When zinc-blende InAs in F-43m (+6.75% shear strain between [001] and [110]) is calculated with PET-OMat-S (machine-learned potential), the energy relative to the unstrained cell is 14.42 meV/atom and the shear stress is 2.272 GPa.